Relaxed structures from a DFT study of ScN (Fm-3m); in tension along [110]

They can include metastable forms, forms that only their symmetry keeps from distorting, and reference structures, such as a clean host or a free molecule. Many lattices were held, and may come from another functional.

The crystal (ScN), relaxed in r2SCAN with its tensile strain held at 1% and its other strains free:
{"group": "Immm", "cell": {"a": 3.176, "b": 3.212, "c": 4.487}, "sites": [["N", "2c", 0, 0, 0.5], ["Sc", "2a", 0, 0, 0]]}

The crystal (ScN), relaxed in r2SCAN with its tensile strain held at 2.5% and its other strains free:
{"group": "Immm", "cell": {"a": 3.172, "b": 3.26, "c": 4.47}, "sites": [["N", "2c", 0, 0, 0.5], ["Sc", "2a", 0, 0, 0]]}

The crystal (ScN), relaxed in r2SCAN with its tensile strain held at 5% and its other strains free:
{"group": "Immm", "cell": {"a": 3.166, "b": 3.339, "c": 4.441}, "sites": [["N", "2c", 0, 0, 0.5], ["Sc", "2a", 0, 0, 0]]}

The crystal (ScN), relaxed in r2SCAN with its tensile strain held at 7.5% and its other strains free:
{"group": "Immm", "cell": {"a": 3.165, "b": 3.419, "c": 4.413}, "sites": [["N", "2c", 0, 0, 0.5], ["Sc", "2a", 0, 0, 0]]}

The crystal (ScN), relaxed in r2SCAN with its tensile strain held at 10% and its other strains free:
{"group": "Immm", "cell": {"a": 3.165, "b": 3.498, "c": 4.384}, "sites": [["N", "2c", 0, 0, 0.5], ["Sc", "2a", 0, 0, 0]]}

The crystal (ScN), relaxed in r2SCAN with its tensile strain held at 12.5% and its other strains free:
{"group": "Immm", "cell": {"a": 3.168, "b": 3.578, "c": 4.357}, "sites": [["N", "2c", 0, 0, 0.5], ["Sc", "2a", 0, 0, 0]]}

The crystal (ScN), relaxed in r2SCAN with its tensile strain held at 15% and its other strains free:
{"group": "Immm", "cell": {"a": 3.173, "b": 3.657, "c": 4.329}, "sites": [["N", "2c", 0, 0, 0.5], ["Sc", "2a", 0, 0, 0]]}

The crystal (ScN), relaxed in r2SCAN with its tensile strain held at 17.5% and its other strains free:
{"group": "Immm", "cell": {"a": 3.18, "b": 3.737, "c": 4.308}, "sites": [["N", "2c", 0, 0, 0.5], ["Sc", "2a", 0, 0, 0]]}

The crystal (ScN), relaxed in r2SCAN with its tensile strain held at 20% and its other strains free:
{"group": "Immm", "cell": {"a": 3.188, "b": 3.816, "c": 4.287}, "sites": [["N", "2c", 0, 0, 0.5], ["Sc", "2a", 0, 0, 0]]}

The crystal (ScN), relaxed in r2SCAN with its tensile strain held at 22.5% and its other strains free:
{"group": "Immm", "cell": {"a": 3.2, "b": 3.896, "c": 4.259}, "sites": [["N", "2c", 0, 0, 0.5], ["Sc", "2a", 0, 0, 0]]}

The crystal (ScN), relaxed in r2SCAN with its tensile strain held at 25% and its other strains free:
{"group": "Immm", "cell": {"a": 3.212, "b": 3.975, "c": 4.237}, "sites": [["N", "2c", 0, 0, 0.5], ["Sc", "2a", 0, 0, 0]]}

The crystal (ScN), relaxed in r2SCAN with its tensile strain held at 27.5% and its other strains free:
{"group": "Immm", "cell": {"a": 3.225, "b": 4.055, "c": 4.22}, "sites": [["N", "2c", 0, 0, 0.5], ["Sc", "2a", 0, 0, 0]]}

The crystal (ScN), relaxed in r2SCAN with its tensile strain held at 32.5% and its other strains free:
{"group": "Immm", "cell": {"a": 3.254, "b": 4.185, "c": 4.214}, "sites": [["N", "2d", 0, 0.5, 0], ["Sc", "2a", 0, 0, 0]]}

The crystal (ScN), relaxed in r2SCAN with its tensile strain held at 35% and its other strains free:
{"group": "Immm", "cell": {"a": 3.27, "b": 4.168, "c": 4.293}, "sites": [["N", "2d", 0, 0.5, 0], ["Sc", "2a", 0, 0, 0]]}

The crystal (ScN), relaxed in r2SCAN with its tensile strain held at 37.5% and its other strains free:
{"group": "Immm", "cell": {"a": 3.285, "b": 4.156, "c": 4.373}, "sites": [["N", "2d", 0, 0.5, 0], ["Sc", "2a", 0, 0, 0]]}

The crystal (ScN), relaxed in r2SCAN with its tensile strain held at 30% and its other strains free:
{"group": "Immm", "cell": {"a": 3.238, "b": 4.134, "c": 4.201}, "sites": [["N", "2c", 0, 0, 0.5], ["Sc", "2a", 0, 0, 0]]}

The crystal (ScN), relaxed in PBEsol with its tensile strain held at 1% and its other strains free:
{"group": "Immm", "cell": {"a": 3.153, "b": 3.19, "c": 4.457}, "sites": [["N", "2c", 0, 0, 0.5], ["Sc", "2a", 0, 0, 0]]}

The crystal (ScN), relaxed in PBEsol with its tensile strain held at 2.5% and its other strains free:
{"group": "Immm", "cell": {"a": 3.147, "b": 3.237, "c": 4.442}, "sites": [["N", "2c", 0, 0, 0.5], ["Sc", "2a", 0, 0, 0]]}

The crystal (ScN), relaxed in PBEsol with its tensile strain held at 5% and its other strains free:
{"group": "Immm", "cell": {"a": 3.139, "b": 3.316, "c": 4.417}, "sites": [["N", "2c", 0, 0, 0.5], ["Sc", "2a", 0, 0, 0]]}

The crystal (ScN), relaxed in PBEsol with its tensile strain held at 7.5% and its other strains free:
{"group": "Immm", "cell": {"a": 3.134, "b": 3.395, "c": 4.391}, "sites": [["N", "2c", 0, 0, 0.5], ["Sc", "2a", 0, 0, 0]]}

The crystal (ScN), relaxed in PBEsol with its tensile strain held at 10% and its other strains free:
{"group": "Immm", "cell": {"a": 3.131, "b": 3.474, "c": 4.364}, "sites": [["N", "2c", 0, 0, 0.5], ["Sc", "2a", 0, 0, 0]]}

The crystal (ScN), relaxed in PBEsol with its tensile strain held at 12.5% and its other strains free:
{"group": "Immm", "cell": {"a": 3.132, "b": 3.553, "c": 4.339}, "sites": [["N", "2c", 0, 0, 0.5], ["Sc", "2a", 0, 0, 0]]}

The crystal (ScN), relaxed in PBEsol with its tensile strain held at 15% and its other strains free:
{"group": "Immm", "cell": {"a": 3.134, "b": 3.632, "c": 4.314}, "sites": [["N", "2c", 0, 0, 0.5], ["Sc", "2a", 0, 0, 0]]}

The crystal (ScN), relaxed in PBEsol with its tensile strain held at 17.5% and its other strains free:
{"group": "Immm", "cell": {"a": 3.139, "b": 3.711, "c": 4.292}, "sites": [["N", "2c", 0, 0, 0.5], ["Sc", "2a", 0, 0, 0]]}

The crystal (ScN), relaxed in PBEsol with its tensile strain held at 20% and its other strains free:
{"group": "Immm", "cell": {"a": 3.147, "b": 3.79, "c": 4.266}, "sites": [["N", "2c", 0, 0, 0.5], ["Sc", "2a", 0, 0, 0]]}

The crystal (ScN), relaxed in PBEsol with its tensile strain held at 22.5% and its other strains free:
{"group": "Immm", "cell": {"a": 3.156, "b": 3.869, "c": 4.243}, "sites": [["N", "2c", 0, 0, 0.5], ["Sc", "2a", 0, 0, 0]]}

The crystal (ScN), relaxed in PBEsol with its tensile strain held at 25% and its other strains free:
{"group": "Immm", "cell": {"a": 3.164, "b": 3.948, "c": 4.228}, "sites": [["N", "2c", 0, 0, 0.5], ["Sc", "2a", 0, 0, 0]]}

The crystal (ScN), relaxed in PBEsol with its tensile strain held at 27.5% and its other strains free:
{"group": "Immm", "cell": {"a": 3.175, "b": 4.027, "c": 4.21}, "sites": [["N", "2c", 0, 0, 0.5], ["Sc", "2a", 0, 0, 0]]}

The crystal (ScN), relaxed in PBEsol with its tensile strain held at 32.5% and its other strains free:
{"group": "Immm", "cell": {"a": 3.2, "b": 4.176, "c": 4.185}, "sites": [["N", "2d", 0, 0.5, 0], ["Sc", "2a", 0, 0, 0]]}

The crystal (ScN), relaxed in PBEsol with its tensile strain held at 35% and its other strains free:
{"group": "Immm", "cell": {"a": 3.212, "b": 4.161, "c": 4.264}, "sites": [["N", "2d", 0, 0.5, 0], ["Sc", "2a", 0, 0, 0]]}

The crystal (ScN), relaxed in PBEsol with its tensile strain held at 37.5% and its other strains free:
{"group": "Immm", "cell": {"a": 3.225, "b": 4.147, "c": 4.343}, "sites": [["N", "2d", 0, 0.5, 0], ["Sc", "2a", 0, 0, 0]]}

The crystal (ScN), relaxed in PBEsol with its tensile strain held at 30% and its other strains free:
{"group": "Immm", "cell": {"a": 3.186, "b": 4.106, "c": 4.192}, "sites": [["N", "2c", 0, 0, 0.5], ["Sc", "2a", 0, 0, 0]]}

The crystal (ScN), relaxed in RPBE with its tensile strain held at 1% and its other strains free:
{"group": "Immm", "cell": {"a": 3.21, "b": 3.245, "c": 4.533}, "sites": [["N", "2c", 0, 0, 0.5], ["Sc", "2a", 0, 0, 0]]}

The crystal (ScN), relaxed in RPBE with its tensile strain held at 2.5% and its other strains free:
{"group": "Immm", "cell": {"a": 3.207, "b": 3.294, "c": 4.514}, "sites": [["N", "2c", 0, 0, 0.5], ["Sc", "2a", 0, 0, 0]]}

The crystal (ScN), relaxed in RPBE with its tensile strain held at 5% and its other strains free:
{"group": "Immm", "cell": {"a": 3.205, "b": 3.374, "c": 4.482}, "sites": [["N", "2c", 0, 0, 0.5], ["Sc", "2a", 0, 0, 0]]}

The crystal (ScN), relaxed in RPBE with its tensile strain held at 7.5% and its other strains free:
{"group": "Immm", "cell": {"a": 3.205, "b": 3.454, "c": 4.452}, "sites": [["N", "2c", 0, 0, 0.5], ["Sc", "2a", 0, 0, 0]]}

The crystal (ScN), relaxed in RPBE with its tensile strain held at 10% and its other strains free:
{"group": "Immm", "cell": {"a": 3.208, "b": 3.535, "c": 4.42}, "sites": [["N", "2c", 0, 0, 0.5], ["Sc", "2a", 0, 0, 0]]}

The crystal (ScN), relaxed in RPBE with its tensile strain held at 12.5% and its other strains free:
{"group": "Immm", "cell": {"a": 3.213, "b": 3.615, "c": 4.394}, "sites": [["N", "2c", 0, 0, 0.5], ["Sc", "2a", 0, 0, 0]]}

The crystal (ScN), relaxed in RPBE with its tensile strain held at 15% and its other strains free:
{"group": "Immm", "cell": {"a": 3.222, "b": 3.695, "c": 4.361}, "sites": [["N", "2c", 0, 0, 0.5], ["Sc", "2a", 0, 0, 0]]}

The crystal (ScN), relaxed in RPBE with its tensile strain held at 17.5% and its other strains free:
{"group": "Immm", "cell": {"a": 3.23, "b": 3.776, "c": 4.339}, "sites": [["N", "2c", 0, 0, 0.5], ["Sc", "2a", 0, 0, 0]]}

The crystal (ScN), relaxed in RPBE with its tensile strain held at 20% and its other strains free:
{"group": "Immm", "cell": {"a": 3.241, "b": 3.856, "c": 4.315}, "sites": [["N", "2c", 0, 0, 0.5], ["Sc", "2a", 0, 0, 0]]}

The crystal (ScN), relaxed in RPBE with its tensile strain held at 22.5% and its other strains free:
{"group": "Immm", "cell": {"a": 3.254, "b": 3.936, "c": 4.293}, "sites": [["N", "2c", 0, 0, 0.5], ["Sc", "2a", 0, 0, 0]]}

The crystal (ScN), relaxed in RPBE with its tensile strain held at 25% and its other strains free:
{"group": "Immm", "cell": {"a": 3.268, "b": 4.017, "c": 4.27}, "sites": [["N", "2c", 0, 0, 0.5], ["Sc", "2a", 0, 0, 0]]}

The crystal (ScN), relaxed in RPBE with its tensile strain held at 30% and its other strains free:
{"group": "Immm", "cell": {"a": 3.299, "b": 4.177, "c": 4.232}, "sites": [["N", "2c", 0, 0, 0.5], ["Sc", "2a", 0, 0, 0]]}

The crystal (ScN), relaxed in RPBE with its tensile strain held at 32.5% and its other strains free:
{"group": "Immm", "cell": {"a": 3.316, "b": 4.216, "c": 4.258}, "sites": [["N", "2d", 0, 0.5, 0], ["Sc", "2a", 0, 0, 0]]}

The crystal (ScN), relaxed in RPBE with its tensile strain held at 35% and its other strains free:
{"group": "Immm", "cell": {"a": 3.334, "b": 4.199, "c": 4.338}, "sites": [["N", "2d", 0, 0.5, 0], ["Sc", "2a", 0, 0, 0]]}

The crystal (ScN), relaxed in RPBE with its tensile strain held at 27.5% and its other strains free:
{"group": "Immm", "cell": {"a": 3.282, "b": 4.097, "c": 4.251}, "sites": [["N", "2c", 0, 0, 0.5], ["Sc", "2a", 0, 0, 0]]}
